## IrAl intermetallic [#221], K substituting for Ir (K(Ir))
PBEsol on r²SCAN geometries results
remark: not checked against measurements
dissolution energy of K with elemental bulk K and Ir as reference states: 6.09 eV

## amorphous mixed oxide of indium, gallium and zinc in the atomic proportions 3:2:1, O atom (bonded to 2 In and 2 Ga; 3.09 Å from the defect) at an O vacancy (charge +2; the missing O was bonded to 1 In, 1 Ga and 1 Zn; nearest metals Ga at 2.1 Å, Zn at 2.1 Å, In at 2.2 Å, Ga at 3.1 Å and Ga at 3.3 Å)
HSE06 on r²SCAN geometries results
remark: such values missed their lab check; a learned potential made the glass
¹⁷O quadrupolar coupling constant C_Q: 2.49 MHz

## Rh(C2H4)2(acac) + SiH2Cl2 → RhH(SiHCl2)(C2H4)2(acac) (gas phase, oxidative addition), acac: acetylacetonate
ωB97M-V//ωB97X-D3(BJ) results
remark: this method missed its lab check on transition metals' reaction enthalpies; a species has a lower, rearranged form
H(products) − H(reactants) at 298 K: -33.2 kJ/mol
Gibbs free energy of reaction at 100 °C and 1 bar: 29.0 kJ/mol
Gibbs free energy of reaction at 200 °C and 1 bar: 46.2 kJ/mol
Gibbs free energy of reaction at 300 °C and 1 bar: 63.3 kJ/mol
Gibbs free energy of reaction at 400 °C and 1 bar: 80.3 kJ/mol

## elementary step IrCl(CO)3* → IrCl(CO)2* + CO* on Ir(111) at an Al precoverage of 11.6 nm⁻², slab cell with a surface area of 1.03 nm²
optB88-vdW//rev-vdW-DF2 results
remark: the same calculation in rev-vdW-DF2 missed its lab check on clean surfaces' barriers; the search may have missed a lower arrangement of the layer; the path may rise further; only an estimate, as no saddle converged; further bonds break past the saddle
transition-state energy referenced to the vapor-phase reactant: 0.00 eV

## HCO* → CH* + O* step on the (001) face of Al/Cu-terminated η2-CuAl, indexed with b < c < a
rev-vdW-DF2 results
remark: not checked against measurements
reaction energy E_rxn, non-interacting separate adsorbates: -0.97 eV

## rock-salt magnesium oxide, Pt substituting for Mg (Pt(Mg)), net magnetization 0 μB (q = +2), 1 μB (q = +1)
DFT (r2SCAN) results
remark: the carrier changes its orbital on the way; from an extrapolated curve; such barriers missed their lab check, and real ones can be far lower
classical e⁻ capture barrier (CCD curve crossing, q_initial = +2): 0.73 eV

## HfO2 [Pca21], Si on Hf's site next to Si on Hf's site, charge -1, spin 1/2, about C1 symmetry, nucleus: Hf with 7 O at 2.05 to 2.68 Å, 3.24 Å from the atom with the most spin
hybrid DFT (HSE06) results
remark: this charge is never the stable one; the electron may be partly the host's own; the isotropic part lacks core polarization
principal component of A(¹⁷⁷Hf) with the smallest absolute value: 11.4 MHz
¹⁷⁷Hf A-tensor eigenvalue of intermediate magnitude: 11.6 MHz
principal component of A(¹⁷⁷Hf) with the largest absolute value: 13.9 MHz

## Ru(cymene) adsorbed on Ru(10-15) precovered with 8.9 O per nm², 1.69 nm² cell, cymene: p-cymene
rev-vdW-DF2 results
remark: the layer has a lower arrangement that the search missed; the search may have missed a lower arrangement of the layer
adsorbate net charge from Bader charge analysis: 0.59 e
ΔΦ_ads: -0.88 eV
highest unscaled harmonic adsorbate frequency ω_max: 3112 cm⁻¹

## amorphous mixed oxide of indium, gallium and zinc in the atomic proportions 5:1:3, In atom (with a share of the trapped electrons; neighbours O at 2.13, 2.18 and 2.29 Å; nearest metal Zn at 2.63 Å; 2.85 Å from the defect) at interstitial H (charge -1; as a hydroxyl; nearest metals Ga at 2.3 Å, Zn at 2.4 Å, In at 2.7 Å, Zn at 2.8 Å and In at 2.9 Å)
LAK on r²SCAN geometries results
remark: such values missed their lab check, which had only other elements; a learned potential made the glass; it may ionize in a larger cell; metals trap two of the electrons, and in HSE06 such forms are almost never as stable as charge +1; includes a lasting rearrangement of the glass
¹¹⁵In quadrupole coupling C_Q (eQV_zz/h): 186 MHz
quadrupolar asymmetry: 0.76

## CoCp(CO)2 adsorbed on Si-terminated CoSi2(111) precovered with 2.0 (Cp) per nm², 1.49 nm² cell
rev-vdW-DF2 results
remark: the search may have missed a lower arrangement of the layer
adsorbate net charge from Bader charge analysis: -0.40 e
ΔΦ_ads: -0.21 eV
highest unscaled harmonic adsorbate frequency ω_max: 3160 cm⁻¹

## gas-phase dissociative electron attachment e⁻ + CuCl(py) → Cu(py) + Cl⁻, py: pyridine
CCSD(T)//ωB97X-D3(BJ) results
remark: not checked against measurements
thermochemical reaction threshold ΔE(0 K): 1.61 eV

## amorphous In-Ga-Zn oxide (In:Ga:Zn = 10:1:1), O atom (bonded to 4 In; 3.35 Å from the defect) at interstitial H (charge -1; as H on metal; nearest metals In at 1.7 Å, Zn at 2.2 Å, Ga at 3.0 Å, In at 3.1 Å and In at 3.5 Å)
DFT (r2SCAN) results
remark: not checked against measurements; a learned potential made the glass; usually not the lowest form at this charge; includes a lasting rearrangement of the glass; without the cell's charged background, about 0.2 eV higher per unit of positive charge; with the core hole its sign may differ
initial-state O 1s core-level binding energy shift relative to the O average in the defect-free film: 0.43 eV
defect-induced initial-state shift in the O 1s binding energy of the same atom: 0.05 eV

## anatase (titanium dioxide), Fe substituting for Ti (Fe(Ti)), net magnetization 4 μB (q = +2), 3 μB (q = +1)
DD-r²SCAN results
remark: the same atoms are lower as another defect; the spin is unsure; such values missed their lab check
Franck–Condon energy EFC in final charge state +2, from the ground-state geometry of initial charge state +1: 1.00 eV
SHR in charge state +2, from the geometry of charge state +1: 22
ħω_eff, charge state q = +2, along the +2/+1 configuration coordinate: 38 meV
Franck–Condon energy EFC in final charge state +1, from the ground-state geometry of initial charge state +2: 1.23 eV
SHR in charge state +1, from the geometry of charge state +2: 24
ħω_eff, charge state q = +1, along the +2/+1 configuration coordinate: 45 meV

## lanthanum-doped ZrO2, antipolar orthorhombic phase (Pbca), 6.25% of cation sites doped, 1.56% of oxygen sites vacant as compensation, εxx = εyy = -2% referred to the polar phase's (111) plane, this phase's own lowest-energy orientation, one SQS realization, Zr30La2O63
HSE06 on r²SCAN+rVV10 geometries results
remark: not checked against measurements
calculated band gap Eg (counting any defect levels): 4.9 eV

## amorphous Ga-Zn oxide (Ga:Zn = 1:1), Zn atom (bonded to 3 O; to 4 O without the defect; 3.84 Å from the defect) at an O vacancy holding two H (charge 0; as two H on metals; the missing O was bonded to 2 Ga and 1 Zn; nearest metals Ga at 1.7 Å, Ga at 2.9 Å, Ga at 3.1 Å, Zn at 3.6 Å and Ga at 3.7 Å)
HSE06 on r²SCAN geometries results
remark: such values missed their lab check; a learned potential made the glass; includes a lasting rearrangement of the glass
⁶⁷Zn NMR quadrupolar coupling parameter C_Q: 47.6 MHz

## amorphous In-Ga-Zn oxide (In:Ga:Zn = 2:1:3), Zn atom (bonded to 4 O; 3.93 Å from the defect) at two interstitial H from a split H2 (charge 0; as one H on metal and a hydroxyl; the metals nearest to either H are Zn at 1.7 Å, Zn at 1.8 Å, Zn at 2.2 Å, In at 2.6 Å and In at 2.8 Å)
DFT (r2SCAN) results
remark: not checked against measurements; a learned potential made the glass; with the core hole its sign may differ
initial-state Zn 1s core-level binding energy shift relative to the Zn average in the defect-free film: 0.12 eV
defect-induced initial-state shift in the Zn 1s binding energy of the same atom: -0.02 eV